Compound	Space group	Case	Theory	Remark	Result
Mg2AlCr3S8	R-3m	-	r2SCAN meta-GGA	-	r2SCAN BTE mean free path Λ50 at 50% thermal conductivity accumulation at 300 K 140.7 nm; relative weight of four-phonon processes in the scattering of heat-conducting phonons at 300 K (r2SCAN Boltzmann transport) 4.0 %
Bi4In2Se9 (01-11)	P-3c1	-	r²SCAN+rVV10	-	specific surface energy 0.37 J/m^2
MgIrBr6	C2	-	r2SCAN meta-GGA	-	reflectance at a wavelength of 58.4 nm from time-dependent density functional theory 7.1 %; reflectance at a wavelength of 30.4 nm from time-dependent density functional theory 0.39 %; TDDFT absorption depth at 58.4 nm 14.1 nm; TDDFT absorption depth at 30.4 nm 75.2 nm
chalcopyrite MgSiAs2	-	temperature: 300	Boltzmann equation in the hybrid HSE06	-	direction-averaged lattice thermal conductivity κ_lat at 300 K from the HSE06 phonon BTE 19.96 W/(m·K); κL along the lowest-κ direction at 300 K (HSE06, BTE) 19.89 W/(m·K); max-to-min anisotropy ratio of the phonon thermal conductivity at 300 K from HSE06 BTE calculations 1.00; mean frequency-normalised phonon linewidth at 300 K from HSE06 Boltzmann transport 0.53 %
LiLu2Te3	C2/m	-	r²SCAN+rVV10, from the Fermi surface	-	⟨ωp⟩ 3.50 eV
Sc4Ni4Ge7	I4/mmm	-	r²SCAN, for the best-conducting or the mean polarisation	above a zero of ε1 at 0.89 eV that is too damped to count	energy of the lowest-lying plasmon mode for the most conducting or the mean polarization 17.46 eV
BaZr5O11	P2_1/c	-	r²SCANh	-	net magnetic moment μ 0.00 μB per atom
Li3Ni7P4	C2/m	-	r2SCAN meta-GGA	-	V/N 11.8 A^3/atom